{"compound": "TaNb2Se6H3", "space_group": "Cm", "system": "Cm order with 33% unlike pairs", "method": "HSE06+D3", "energy per atom referenced to the Cm-ordered phase with 67% unlike pairs [meV atom⁻¹]": 0.542}
{"compound": "Cd3AlGa2Bi3Te3", "space_group": "Cm", "system": "Cm order with 56% unlike pairs", "method": "r2SCAN+D4", "energy per atom referenced to the Cm-ordered phase with 67% unlike pairs [meV atom⁻¹]": -0.191}
{"compound": "FeNb2S6", "space_group": "Cc", "method": "HSE06+D3(BJ)", "remark": "doubtful: it includes the strain energy of another functional's geometry", "energy per atom referenced to the Cm-ordered phase with 67% unlike pairs [meV atom⁻¹]": 2.501}
{"compound": "Mg2AgGaTe3Se", "space_group": "Cc", "method": "AM05", "remark": "doubtful: it includes the strain energy of another functional's geometry", "energy per atom referenced to the Cm-ordered phase with 67% unlike pairs [meV atom⁻¹]": 14.53}
{"compound": "CuAg2NbS3Te", "space_group": "Cm", "system": "Cm order with 50% unlike pairs", "method": "WC", "remark": "doubtful: it includes the strain energy of another functional's geometry", "energy per atom referenced to the Cm-ordered phase with 67% unlike pairs [meV atom⁻¹]": 11.65}
{"compound": "ordered Cd0.4Zn0.6Se0.2S0.2Te0.6", "space_group": "Cm", "method": "vdW-DF-C09", "remark": "doubtful: it includes the strain energy of another functional's geometry", "energy per atom referenced to the Cm-ordered phase with 67% unlike pairs [meV atom⁻¹]": -7.389}
{"compound": "Ag2CdSnSTe3", "space_group": "P1", "method": "PET-OMat-S (machine-learned potential)", "energy per atom referenced to the Cm-ordered phase with 67% unlike pairs [meV atom⁻¹]": -3.237}
{"compound": "Cu2CdSnS3Se", "space_group": "P1", "method": "PBEsol", "energy per atom referenced to the Cm-ordered phase with 67% unlike pairs [meV atom⁻¹]": 2.870}
{"compound": "MgCu2SiSSe3", "space_group": "P1", "system": "P1 order with 67% unlike pairs", "method": "PBEsol", "energy per atom referenced to the Cm-ordered phase with 67% unlike pairs [meV atom⁻¹]": 12.47}